First-principles data

Ba2GeS3 (C2/c); rSCAN (remark: doubtful: it includes the strain energy of another functional's geometry); enthalpy of formation -1.6 eV/atom
Pd₇Sn₃ (#12); PET-OMat-S (machine-learned potential); enthalpy of formation -0.5 eV/atom
C₆H₁₂N₂Te₄Sn (#15); rVV10; enthalpy of formation 0.0 eV/atom
ordered InP₀.₅Sb₀.₅ (#26); DFT-r2SCAN; enthalpy of formation -0.3 eV/atom
ordered Cd₀.₅Hg₀.₂₅Zn₀.₂₅S (#8); SevenNet-0 (machine-learned potential); enthalpy of formation -0.5 eV/atom
Cs₂O (#166); SCAN (remark: doubtful: it includes the strain energy of another functional's geometry); enthalpy of formation -1.2 eV/atom [expt.: Cs2O (hexagonal, R-3m): formation enthalpy -346 kJ/mol (298 K)]
Ag₅Cu₃ (#107); r2SCAN+D3(BJ)-ATM; enthalpy of formation 0.1 eV/atom
CeNiGe (#194); PET-OMat-S (machine-learned potential); enthalpy of formation -0.7 eV/atom